According to SOGGA, the (10$\bar{1}$0) surface plane of hexagonal Bi$_{2}$PdY$_{6}$ [P$\bar{6}$2m, #189] (14.5 Å thick layer) (remark: doubtful: it includes the strain energy of another functional's geometry) has a surface energy σ of 0.99 J/m^2.
According to LDA (VWN), tetragonal C$_{2}$Co$_{4}$FeRuSc$_{2}$ [I4/mmm, #139] has a net magnetic moment μ of 0.14 μB/atom.
At the HSE06 hybrid DFT level, the (001) surface plane of tetragonal Ag$_{4}$Au [I4/mmm, #139] (10.3 Å thick layer) (remark: doubtful: it includes the strain energy of another functional's geometry) shows a surface energy σ of 0.84 J/m^2.
According to DFT (PBEsol), substitutional antimony on the indium site (6-fold site) in trigonal In$_{3}$Pt$_{2}$ [P$\bar{3}$m1, #164] (substitution level 1/18) has a density of states within about 0.4 eV of the Fermi energy of 0.280 states/eV per atom.
According to HSE06 hybrid DFT, substitutional rhenium on the scandium site in perovskite yttrium scandate (substitution level 1/8) has a theoretical widest band gap in the vicinity of the Fermi level of 2.213 eV, a theoretical E$_{gap}$ (HOMO-LUMO) of 1.820 eV and a net spin magnetisation per cell of 2 μB. As measured, YScO3 (amorphous) has a band gap of 6.0 eV (film).
According to r2SCAN meta-GGA, the (101) surface of Cu2ZnCl4 [I-42m] (14.2 Å film) has an electron affinity (EA) of 3.72 eV.
According to PET-OMAD-S (machine-learned potential), tetragonal Nb$_{6}$RhW [I4/mmm, #139] has a frequency of the lowest Γ-point optical mode (negative values denote imaginary frequencies) of 115.1 cm⁻¹.
According to r2SCAN meta-GGA, substitutional fluorine on the oxygen site (site 7 of 8) in monoclinic Ge$_{2}$HfO$_{8}$Ti [Pm, #6] (substitution level 1/32) has a theoretical widest band gap in the vicinity of the Fermi level of 2.206 eV and a theoretical E$_{gap}$ (HOMO-LUMO) of 0.184 eV.